DFT results

## zinc-blende CdS (space group F-43m), at 2 GPa
r²SCAN results
hole mass (harmonic mean over directions): 0.347 m_e
lab value: CdS (P63mc) at ambient pressure: hole mass 0.8 m_e (300 K)